When the transition state for the gas-phase ligand-exchange reaction HfF$_4$ + SiH(CH$_3$)$_3$ → HfHF$_3$ + SiF(CH$_3$)$_3$ (S = 0 pathway) is calculated with ωB97X-D3(BJ), the unsigned imaginary frequency ν$_i$ is 140 1/cm, the bond length d_Hf–Si of the additional bond between the two reacting species is 2.94 Å, the Mayer bond order of the additional Hf–Si bond between the two reactants is 0.19 and the Hirshfeld charge of the first reactant fragment is -0.12 e.
We ran ωB97X-D3(BJ) on the transition state for the gas-phase protolysis reaction TaBr$_5$ + H$_2$O$_2$ → Ta(OOH)Br$_4$ + HBr (S = 0 pathway) and found that its unsigned imaginary frequency ν$_i$ is 560 1/cm and its Hirshfeld charge of the first reactant fragment is 0.04 e.
When the first transition state in the aqueous cleavage of the Ti-N bond of Ti(OOH)(OH)2-NHTi(OH)3 (a cluster model of titanium nitride in peroxide) by H2O2 (keeping its O-O bond) (3 further explicit waters, etchant at 1 mol/L, a path on which the metal first binds the new group; at this point: Ti-O forms) is calculated with B3LYP-D4/C-PCM, the imag. freq. (abs. value) is 74 1/cm and the ∠(incoming group···central atom–leaving group) is 100 deg.
We ran ωB97X-D3(BJ) on the transition state for the gas-phase protolysis reaction Sn(CH$_3$O)$_3$(CH$_3$) + CH$_3$OH → Sn(CH$_3$O)$_4$ + CH$_4$ (S = 0 pathway) and found that its unsigned imaginary frequency ν$_i$ is 1445 1/cm and its Hirshfeld charge of the first reactant fragment is -0.02 e.
When the transition state for the gas-phase ligand-exchange reaction MoH(O)$_2$Br + AlH$_3$ → MoH$_2$(O)$_2$ + AlH$_2$Br (spin multiplicity 1, reaction step 1/2) is calculated with ωB97X-D3(BJ), the unsigned imaginary frequency ν$_i$ is 246 1/cm, the bond length d_Mo–Al of the additional bond between the two reacting species is 2.75 Å, the Mayer bond order of the additional Mo–Al bond between the two reactants is 0.24, the bond length d_O–Al of the additional bond between the two reacting species is 1.87 Å, the Mayer bond order of the additional O–Al bond between the two reactants is 0.70 and the Hirshfeld charge of the first reactant fragment is -0.07 e.
We ran ωB97X-D3(BJ) on the transition state for the gas-phase protolysis reaction Sn(CH$_3$)$_4$ + HBr → Sn(CH$_3$)$_3$Br + CH$_4$ (S = 0 pathway) and found that its unsigned imaginary frequency ν$_i$ is 1062 1/cm and its Hirshfeld charge of the first reactant fragment is 0.28 e.
When the TS2 structure on the In–O cleavage pathway of In(OH)$_2$(H$_2$O)-OIn(OH)$_2$(H$_2$O) (a molecular model of In$_2$O$_3$) reacting with HF in water (3 further explicit waters, etchant at 1 mol/L, a path on which the metal first binds the new group; at this point: In-O breaks) is calculated with B3LYP-D4/C-PCM, the imag. freq. (abs. value) is 90 1/cm.
When the transition state for the gas-phase protolysis reaction HfCl$_3$I + HI → HfCl$_2$I$_2$ + HCl (S = 0 pathway) is calculated with ωB97X-D3(BJ), the unsigned imaginary frequency ν$_i$ is 456 1/cm and the Hirshfeld charge of the first reactant fragment is -0.06 e.
We ran ωB97X-D3(BJ) on the transition state of the gas-phase ligand exchange Rh(hfac)(CO)2 + AlH(CH3)2 → RhH(CO)2 + Al(hfac)(CH3)2 (singlet path, step 1 of 2; hfac: hexafluoroacetylacetonate) and found that its unsigned imaginary frequency ν$_i$ is 120 1/cm, its bond length d_Rh–Al of the additional bond between the two reacting species is 2.91 Å, its Mayer bond order of the additional Rh–Al bond between the two reactants is 0.17 and its Hirshfeld charge of the first reactant fragment is 0.20 e.
We ran ωB97X-D3(BJ) on the transition state of the gas-phase ligand exchange MoCp2Cl2 + AlCl3 → MoCpCl3 + AlCpCl2 (reaction path with spin multiplicity 3, step 1 of 2) and found that its unsigned imaginary frequency ν$_i$ is 48 1/cm, its Hirshfeld charge of the first reactant fragment is 0.31 e and its net spin population on the first reactant fragment is 1.98.
When the transition state of the gas-phase oxidative addition Rh(EtCp) + PH3 → RhH(EtCp)(PH2) (reaction path with spin multiplicity 3, step 2 of 2) is calculated with ωB97X-D3(BJ), the unsigned imaginary frequency ν$_i$ is 184 1/cm, the Hirshfeld charge of the first reactant fragment is 0.10 e and the net spin population on the first reactant fragment is 1.50.
We ran ωB97X-D3(BJ) on TS(Ru(PF$_3$)$_4$ + HCl → RuHCl(PF$_3$)$_4$, gas-phase oxidative addition) (S = 0 pathway) and found that its unsigned imaginary frequency ν$_i$ is 1924 1/cm and its Hirshfeld charge of the first reactant fragment is 0.01 e.